Computed values

Calculations on Zr₃HfO₈ (No. 25) (+1.5% [100] uniaxial strain, lateral dimensions fixed) with DFT (PBEsol) yield a strain energy per atom of 2.580 meV atom⁻¹ and a σ_uniaxial (tensile > 0) of 5.435 GPa. Calculations on Sr3ZrHf2O9 (P4/mmm) (-2.25% biaxial strain in the (110) plane, other dimensions held) with DFT (PBEsol) yield a strain energy per atom of 19.42 meV atom⁻¹ and a half-trace of the in-plane stress tensor (compression negative) of -10.18 GPa. With SevenNet-l3i5 (machine-learned potential), we obtain for Mg₃Zn₃W₂N₈ (No. 6) ((001) plane strained biaxially by +3%) a strain energy per atom of 12.58 meV atom⁻¹ and a half-trace of the in-plane stress tensor (compression negative) of 5.116 GPa. With PET-OMat-S (machine-learned potential), we obtain for defect chalcopyrite zinc selenogallate ((001) plane strained biaxially by +2%) a strain energy per atom of 3.302 meV atom⁻¹ and a half-trace of the in-plane stress tensor (compression negative) of 1.030 GPa.